First-principles data

Ga-Zn-O in the amorphous phase (Ga:Zn at. ratio 1:1), Zn atom (bonded to 3 O and 1 H; to 3 O without the defect; 1.69 Å from the defect) at an O vacancy holding two H (charge +2; as one H on metal and a hydroxyl; the missing O was bonded to 2 Ga and 1 Zn; nearest metals Zn at 1.7 Å, Ga at 1.8 Å, Ga at 3.0 Å, Ga at 3.1 Å and Ga at 3.6 Å); r2SCAN meta-GGA (remark: not checked against measurements; a learned potential made the glass; includes a lasting rearrangement of the glass; without the cell's charged background, about 0.2 eV higher per unit of positive charge; with the core hole its sign may differ); Zn 1s BE shift (initial state only) vs. mean Zn BE of the defect-free film: 1.45 eV; initial-state contribution to the Zn 1s binding energy shift, referenced to the same atom with no defect present: 0.68 eV
amorphous In-Zn oxide (In:Zn = 1:2), Zn atom (bonded to 4 O; 2.45 Å from the defect) at interstitial H (charge -1; as a hydroxyl; nearest metals Zn at 2.5 Å, Zn at 2.6 Å, Zn at 2.6 Å, In at 2.7 Å and In at 2.7 Å); r2SCAN meta-GGA (remark: not checked against measurements; a learned potential made the glass; it may ionize in a larger cell; metals trap two of the electrons, and in HSE06 such forms are almost never as stable as charge +1; includes a lasting rearrangement of the glass; without the cell's charged background, about 0.2 eV higher per unit of positive charge; with the core hole its sign may differ); Zn 1s BE shift (initial state only) vs. mean Zn BE of the defect-free film: -0.10 eV; initial-state contribution to the Zn 1s binding energy shift, referenced to the same atom with no defect present: -0.27 eV
amorphous Ga-Zn oxide (Ga:Zn = 1:5), Zn atom (bonded to 4 O; 3.10 Å from the defect) at an O vacancy holding two H (charge +2; as one H on metal and a hydroxyl; the missing O was bonded to 1 Ga and 3 Zn; nearest metals Ga at 1.8 Å, Zn at 1.9 Å, Zn at 2.5 Å, Ga at 3.2 Å and Zn at 3.2 Å); r2SCAN meta-GGA (remark: not checked against measurements; a learned potential made the glass; without the cell's charged background, about 0.2 eV higher per unit of positive charge; with the core hole its sign may differ); Zn 1s BE shift (initial state only) vs. mean Zn BE of the defect-free film: 0.47 eV; initial-state contribution to the Zn 1s binding energy shift, referenced to the same atom with no defect present: 0.14 eV
In-Zn-O in the amorphous phase (In:Zn at. ratio 1:5), Zn atom (bonded to 4 O; 3.78 Å from the defect) at interstitial H (charge +1; as a hydroxyl; nearest metals Zn at 2.2 Å, Zn at 2.3 Å, Zn at 2.5 Å, Zn at 2.8 Å and Zn at 2.9 Å); r2SCAN meta-GGA (remark: not checked against measurements; a learned potential made the glass; without the cell's charged background, about 0.2 eV higher per unit of positive charge; with the core hole its sign may differ); Zn 1s BE shift (initial state only) vs. mean Zn BE of the defect-free film: -0.26 eV; initial-state contribution to the Zn 1s binding energy shift, referenced to the same atom with no defect present: 0.08 eV
In-Ga-Zn oxide (amorphous, 1:1:2 metal atomic ratio), Zn atom (with a share of the trapped electrons; neighbours O at 2.03 and 2.06 Å; H at 1.72 Å; nearest metal Zn at 2.42 Å; 1.52 Å from the defect) at an O vacancy with one H 2.4 Å away (charge -1; as H on metal; the missing O was bonded to 1 In, 1 Ga and 2 Zn; the metals nearest to the vacant site are Zn at 1.5 Å, Zn at 1.6 Å, In at 2.0 Å, Ga at 3.0 Å and Ga at 3.6 Å); r2SCAN meta-GGA (remark: not checked against measurements; a learned potential made the glass; it may ionize in a larger cell; metals trap two of the electrons, and in HSE06 such forms are almost never as stable as charge +1; includes a lasting rearrangement of the glass; without the cell's charged background, about 0.2 eV higher per unit of positive charge; with the core hole its sign may differ); Zn 1s BE shift (initial state only) vs. mean Zn BE of the defect-free film: 0.98 eV; initial-state contribution to the Zn 1s binding energy shift, referenced to the same atom with no defect present: 0.91 eV
amorphous In-Ga-Zn oxide (In:Ga:Zn = 3:2:1), Zn atom (bonded to 4 O and 1 H; to 5 O without the defect; 1.76 Å from the defect) at an O vacancy with one H 2.9 Å away (charge -1; as H on metal; the missing O was bonded to 1 In, 1 Ga and 2 Zn; the metals nearest to the vacant site are Ga at 1.7 Å, In at 1.9 Å, Zn at 2.2 Å, Zn at 2.3 Å and In at 3.6 Å); r2SCAN meta-GGA (remark: not checked against measurements; a learned potential made the glass; it may ionize in a larger cell; metals trap two of the electrons, and in HSE06 such forms are almost never as stable as charge +1; without the cell's charged background, about 0.2 eV higher per unit of positive charge; with the core hole its sign may differ); Zn 1s BE shift (initial state only) vs. mean Zn BE of the defect-free film: 0.25 eV; initial-state contribution to the Zn 1s binding energy shift, referenced to the same atom with no defect present: 0.34 eV
In-Ga-Zn oxide (amorphous, 2:1:1 metal atomic ratio), Zn atom (bonded to 5 O; 2.85 Å from the defect) at interstitial H (charge -1; as H on metal; nearest metals In at 1.8 Å, In at 2.7 Å, Zn at 2.8 Å, Zn at 2.9 Å and Zn at 3.5 Å); r2SCAN meta-GGA (remark: not checked against measurements; a learned potential made the glass; usually not the lowest form at this charge; without the cell's charged background, about 0.2 eV higher per unit of positive charge; with the core hole its sign may differ); Zn 1s BE shift (initial state only) vs. mean Zn BE of the defect-free film: -0.04 eV; initial-state contribution to the Zn 1s binding energy shift, referenced to the same atom with no defect present: 0.00 eV
Ga-Zn-O in the amorphous phase (Ga:Zn at. ratio 5:1), Zn atom (bonded to 3 O; 3.44 Å from the defect) at an O vacancy holding two H (charge 0; as two H on metals; the missing O was bonded to 3 Ga; nearest metals Ga at 1.7 Å, Ga at 1.9 Å, Ga at 2.3 Å, Ga at 3.3 Å and Ga at 3.4 Å); r2SCAN meta-GGA (remark: not checked against measurements; a learned potential made the glass; with the core hole its sign may differ); Zn 1s BE shift (initial state only) vs. mean Zn BE of the defect-free film: 0.28 eV; initial-state contribution to the Zn 1s binding energy shift, referenced to the same atom with no defect present: 0.08 eV
amorphous In-Ga-Zn oxide (In:Ga:Zn = 2:1:3), Zn atom (bonded to 4 O; 2.68 Å from the defect) at interstitial H (charge -1; as H on metal; nearest metals Zn at 1.7 Å, Zn at 1.7 Å, Zn at 2.5 Å, Zn at 2.7 Å and In at 3.0 Å); r2SCAN meta-GGA (remark: not checked against measurements; a learned potential made the glass; usually not the lowest form at this charge; includes a lasting rearrangement of the glass; without the cell's charged background, about 0.2 eV higher per unit of positive charge; with the core hole its sign may differ); Zn 1s BE shift (initial state only) vs. mean Zn BE of the defect-free film: 0.33 eV; initial-state contribution to the Zn 1s binding energy shift, referenced to the same atom with no defect present: 0.07 eV
Ga-Zn-O in the amorphous phase (Ga:Zn at. ratio 2:1), Zn atom (bonded to 4 O; 3.38 Å from the defect) at an O vacancy holding one H (charge +1; as H on metal; the missing O was bonded to 3 Ga; nearest metals Ga at 1.7 Å, Ga at 2.1 Å, Ga at 3.0 Å, Ga at 3.0 Å and Zn at 3.1 Å); r2SCAN meta-GGA (remark: not checked against measurements; a learned potential made the glass; without the cell's charged background, about 0.2 eV higher per unit of positive charge; with the core hole its sign may differ); Zn 1s BE shift (initial state only) vs. mean Zn BE of the defect-free film: -0.08 eV; initial-state contribution to the Zn 1s binding energy shift, referenced to the same atom with no defect present: 0.04 eV
In-Zn-O in the amorphous phase (In:Zn at. ratio 2:1), Zn atom (neighbours O at 1.94, 1.94, 1.97 and 1.99 Å; nearest metal Zn at 2.94 Å; 3.94 Å from the defect) at an O vacancy (charge +2; the missing O was bonded to 4 In; nearest metals In at 2.4 Å, In at 2.4 Å, In at 2.7 Å, In at 2.9 Å and Zn at 3.6 Å); r2SCAN meta-GGA (remark: not checked against measurements; a learned potential made the glass; without the cell's charged background, about 0.2 eV higher per unit of positive charge; with the core hole its sign may differ); Zn 1s BE shift (initial state only) vs. mean Zn BE of the defect-free film: 0.15 eV; initial-state contribution to the Zn 1s binding energy shift, referenced to the same atom with no defect present: 0.37 eV
amorphous In-Zn oxide (In:Zn = 5:1), Zn atom (bonded to 4 O; 3.86 Å from the defect) at interstitial H (charge +1; as a hydroxyl; nearest metals Zn at 2.4 Å, In at 2.6 Å, In at 2.7 Å, In at 2.8 Å and Zn at 2.8 Å); r2SCAN meta-GGA (remark: not checked against measurements; a learned potential made the glass; without the cell's charged background, about 0.2 eV higher per unit of positive charge; with the core hole its sign may differ); Zn 1s BE shift (initial state only) vs. mean Zn BE of the defect-free film: 0.21 eV; initial-state contribution to the Zn 1s binding energy shift, referenced to the same atom with no defect present: 0.01 eV
amorphous In-Zn oxide (In:Zn = 1:3), Zn atom (bonded to 4 O; 2.97 Å from the defect) at interstitial H (charge -1; as a hydroxyl; nearest metals Zn at 2.4 Å, Zn at 2.4 Å, Zn at 2.7 Å, Zn at 2.8 Å and Zn at 2.9 Å); r2SCAN meta-GGA (remark: not checked against measurements; a learned potential made the glass; it may ionize in a larger cell; metals trap two of the electrons, and in HSE06 such forms are almost never as stable as charge +1; includes a lasting rearrangement of the glass; without the cell's charged background, about 0.2 eV higher per unit of positive charge; with the core hole its sign may differ); Zn 1s BE shift (initial state only) vs. mean Zn BE of the defect-free film: -0.10 eV; initial-state contribution to the Zn 1s binding energy shift, referenced to the same atom with no defect present: 0.05 eV
In-Ga-Zn oxide (amorphous, 1:1:4 metal atomic ratio), Zn atom (bonded to 4 O; 2.81 Å from the defect) at interstitial H (charge -1; as a hydroxyl; nearest metals Zn at 2.5 Å, Zn at 2.5 Å, In at 2.7 Å, Zn at 2.7 Å and Zn at 2.8 Å); r2SCAN meta-GGA (remark: not checked against measurements; a learned potential made the glass; metals trap two of the electrons, and in HSE06 such forms are almost never as stable as charge +1; includes a lasting rearrangement of the glass; without the cell's charged background, about 0.2 eV higher per unit of positive charge; with the core hole its sign may differ); Zn 1s BE shift (initial state only) vs. mean Zn BE of the defect-free film: -0.16 eV; initial-state contribution to the Zn 1s binding energy shift, referenced to the same atom with no defect present: -0.33 eV
In-Ga-Zn oxide (amorphous, 1:3:6 metal atomic ratio), Zn atom (bonded to 3 O and 1 H; to 4 O without the defect; 1.66 Å from the defect) at an O vacancy holding one H (charge -1; as H on metal; the missing O was bonded to 1 In, 1 Ga and 2 Zn; nearest metals Zn at 1.9 Å, Zn at 2.0 Å, Ga at 2.0 Å, In at 2.2 Å and Zn at 2.8 Å); r2SCAN meta-GGA (remark: not checked against measurements; a learned potential made the glass; it may ionize in a larger cell; metals trap two of the electrons, and in HSE06 such forms are almost never as stable as charge +1; without the cell's charged background, about 0.2 eV higher per unit of positive charge; with the core hole its sign may differ); Zn 1s BE shift (initial state only) vs. mean Zn BE of the defect-free film: 0.70 eV; initial-state contribution to the Zn 1s binding energy shift, referenced to the same atom with no defect present: 0.54 eV
amorphous In-Zn oxide (In:Zn = 1:1), Zn atom (bonded to 4 O; 3.29 Å from the defect) (the lower in shift of 2 such) at an O vacancy with one H 2.0 Å away (charge -1; as H on metal; the missing O was bonded to 1 In and 3 Zn; the metals nearest to the vacant site are In at 1.6 Å, Zn at 1.9 Å, Zn at 2.1 Å, Zn at 2.6 Å and Zn at 3.3 Å); r2SCAN meta-GGA (remark: not checked against measurements; a learned potential made the glass; it may ionize in a larger cell; metals trap two of the electrons, and in HSE06 such forms are almost never as stable as charge +1; without the cell's charged background, about 0.2 eV higher per unit of positive charge; with the core hole its sign may differ); Zn 1s BE shift (initial state only) vs. mean Zn BE of the defect-free film: -0.01 eV; initial-state contribution to the Zn 1s binding energy shift, referenced to the same atom with no defect present: -0.01 eV
amorphous In-Ga-Zn oxide (In:Ga:Zn = 1:2:1), Zn atom (bonded to 4 O; to 5 O without the defect; 2.46 Å from the defect) at an O vacancy (charge +2; the missing O was bonded to 2 Ga and 2 Zn; nearest metals Ga at 2.1 Å, Zn at 2.2 Å, Zn at 2.5 Å, Ga at 2.6 Å and Ga at 3.4 Å); r2SCAN meta-GGA (remark: not checked against measurements; a learned potential made the glass; without the cell's charged background, about 0.2 eV higher per unit of positive charge; with the core hole its sign may differ); Zn 1s BE shift (initial state only) vs. mean Zn BE of the defect-free film: -0.05 eV; initial-state contribution to the Zn 1s binding energy shift, referenced to the same atom with no defect present: 0.36 eV
Ga-Zn-O in the amorphous phase (Ga:Zn at. ratio 1:2), Zn atom (bonded to 4 O; 3.91 Å from the defect) (the lower in shift of 2 such) at an O vacancy (charge +2; the missing O was bonded to 1 Ga and 3 Zn; nearest metals Ga at 2.1 Å, Zn at 2.3 Å, Zn at 2.4 Å, Zn at 2.5 Å and Zn at 3.2 Å); r2SCAN meta-GGA (remark: not checked against measurements; a learned potential made the glass; without the cell's charged background, about 0.2 eV higher per unit of positive charge; with the core hole its sign may differ); Zn 1s BE shift (initial state only) vs. mean Zn BE of the defect-free film: 0.04 eV; initial-state contribution to the Zn 1s binding energy shift, referenced to the same atom with no defect present: 0.14 eV
amorphous In-Ga-Zn oxide (In:Ga:Zn = 5:1:6), Zn atom (neighbours O at 1.94, 1.98 and 2.03 Å; H at 1.74 Å; nearest metal Zn at 3.01 Å; 1.74 Å from the defect) at an O vacancy holding one H (charge +1; as H on metal; the missing O was bonded to 4 Zn; nearest metals Zn at 1.9 Å, Zn at 1.9 Å, Zn at 1.9 Å, Zn at 2.2 Å and Ga at 3.4 Å); r2SCAN meta-GGA (remark: not checked against measurements; a learned potential made the glass; without the cell's charged background, about 0.2 eV higher per unit of positive charge; with the core hole its sign may differ); Zn 1s BE shift (initial state only) vs. mean Zn BE of the defect-free film: 0.61 eV; initial-state contribution to the Zn 1s binding energy shift, referenced to the same atom with no defect present: 0.78 eV
In-Ga-Zn oxide (amorphous, 1:4:1 metal atomic ratio), Zn atom (bonded to 4 O; 3.89 Å from the defect) at an O vacancy with one H 3.1 Å away (charge -1; as H on metal; the missing O was bonded to 3 Ga; the metals nearest to the vacant site are Ga at 1.6 Å, Ga at 2.3 Å, Ga at 2.6 Å, Ga at 3.0 Å and Zn at 3.2 Å); r2SCAN meta-GGA (remark: not checked against measurements; a learned potential made the glass; it may ionize in a larger cell; metals trap two of the electrons, and in HSE06 such forms are almost never as stable as charge +1; includes a lasting rearrangement of the glass; without the cell's charged background, about 0.2 eV higher per unit of positive charge; with the core hole its sign may differ); Zn 1s BE shift (initial state only) vs. mean Zn BE of the defect-free film: 0.06 eV; initial-state contribution to the Zn 1s binding energy shift, referenced to the same atom with no defect present: -0.03 eV
amorphous In-Ga-Zn oxide (In:Ga:Zn = 2:3:1), Zn atom (with a share of the trapped electrons; neighbours O at 1.89, 1.95 and 2.11 Å; nearest metal Ga at 2.45 Å; 1.95 Å from the defect) at an O vacancy (charge 0; the missing O was bonded to 1 In, 1 Ga and 2 Zn; nearest metals Ga at 1.3 Å, Zn at 1.8 Å, Zn at 1.9 Å, In at 2.4 Å and In at 3.3 Å); r2SCAN meta-GGA (remark: not checked against measurements; a learned potential made the glass; with the core hole its sign may differ); Zn 1s BE shift (initial state only) vs. mean Zn BE of the defect-free film: 0.89 eV; initial-state contribution to the Zn 1s binding energy shift, referenced to the same atom with no defect present: 0.89 eV
In-Ga-Zn oxide (amorphous, 3:1:2 metal atomic ratio), Zn atom (bonded to 4 O; 3.57 Å from the defect) at an O vacancy holding one H (charge -1; as H on metal; the missing O was bonded to 1 In and 2 Zn; nearest metals Zn at 1.8 Å, In at 1.9 Å, Zn at 1.9 Å, In at 3.1 Å and Ga at 3.5 Å); r2SCAN meta-GGA (remark: not checked against measurements; a learned potential made the glass; it may ionize in a larger cell; metals trap two of the electrons, and in HSE06 such forms are almost never as stable as charge +1; without the cell's charged background, about 0.2 eV higher per unit of positive charge; with the core hole its sign may differ); Zn 1s BE shift (initial state only) vs. mean Zn BE of the defect-free film: 0.10 eV; initial-state contribution to the Zn 1s binding energy shift, referenced to the same atom with no defect present: 0.06 eV